First-principles data

Formula	Case	Theory	Remark	Lower limit of log10 of the uptake-rate ratio W(110)/Al2O3 at 350 °C	Orders of magnitude by which uptake on W(110) is faster than on Al2O3 at 350 °C, upper limit
bare W(110) vs. a-Al2O3 (7.2 OH/nm²)	initial uptake of tetrakis(dimethylamido)hafnium after the inhibitor acetic acid (100 Pa; a layer with a one-molecule gap in each cell wherever it stays), precursor at 10 Pa	transition-state theory on rev-vdW-DF2//r2SCAN+rVV10 (no better than guessing on published processes)	this method missed its lab check on sticking probabilities; first steps on ideal surfaces, not a film's selectivity; one patch of a glass that a learned potential made; the limits are for a further step that takes 1 s or no time; the slab has a lower form; this approach missed its lab check on selectivity; uptake on Al2O3 may be too low; uptake on W(110) is rough	-6.8	-5.5